Simulation summary

wurtzite Zn0.67Mg0.33O(0001) film sandwiched between Al-terminated RhAl(001) electrodes under short-circuit conditions, 8 cation planes thick, ordered alloy with zigzag chains of the rarer cation, CsCl-type RhAl strained to fit the film, single domain, at the interface that the polarization points away from by r2SCAN+rVV10 (remark: not checked against measurements; the electrode is strained by up to 5.8%; an interface reacted) => number of contacts per unit area between film O and electrode Al atoms 11.0 per nm², smallest interatomic separation between film-side O and electrode-side Al 1.78 Å, average length of interfacial contacts between O atoms of the film and Al atoms of the electrode 1.80 Å, number of contacts per unit area between film Zn and electrode Al atoms 1.2 per nm², smallest interatomic separation between film-side Zn and electrode-side Al 2.54 Å, average length of interfacial contacts between Zn atoms of the film and Al atoms of the electrode 2.54 Å